DFT results

compound  space group  system  functional  remark  result  experiment
CdI2-type FeBr2  P-3m1  spins 120° spiral  r2SCAN+rVV10  -  density of states within about 0.4 eV of the Fermi level 0.874 states/eV per atom; largest spin moment on one atom 3.543 μB; energy relative to the parallel start 97.04 meV per Fe atom  FeBr2 (hexagonal, P-3m1): ordered moment = 4.4 μB (for Fe, neutron diffraction)
MgAt₂  P3̄m1  -  HSE06+BSE  -  refractive index at 589 nm with excitons 2.571  -
L12 TiPt₃  Pm3̄m  [001] axis strained uniaxially by -0.5%  r2SCAN meta-GGA  doubtful  density of states within about 0.2 eV of the Fermi level 0.385 states/eV per atom  -
HfTaTi₂O₈  C2/m  -  r2SCAN meta-GGA  -  lattice constant a 9.421 Å; lattice constant b 6.171 Å; lattice constant c 4.702 Å; density 7.086 g/cm³; mean distance to the nearest neighbour 1.994 Å; β of the conventional cell 90.64 °  -
W2TiTe6  P-6m2  -  DFT (PBEsol)  -  density of states within about 0.2 eV of the Fermi level 0.257 states/eV per atom  -
ordered Sr₀.₅Ca₀.₅LaAgTe₃  Pm  -  DFT (PBEsol)  -  volume 31.3 Å³/atom  -
ordered Cr₂Al₀.₅Ga₀.₅  P4/nmm  -  PET-OMat-S (machine-learned potential)  -  bulk modulus 106 GPa  -
Tl₂PbBr₄  C2/m  -  DFT (PBEsol)  -  mean electron effective mass 0.26 m_e  -
Pt₂Tl₃  P3̄m1  -  DFT (PBEsol)  -  calculated band gap 0.00 eV  -
Co₄Ni  Immm  +1% biaxial strain parallel to (100)  DFT (PBEsol)  -  net magnetic moment 1.42 μB/atom  -
YAlCO  R3̄m  -  LAK  -  volume 13.6 Å³/atom  -
Ti₄TaAl₅  P4/mmm  +1.6% biaxial strain parallel to (001)  SCAN+rVV10  -  density of states within about 0.2 eV of the Fermi level 0.732 states/eV per atom  -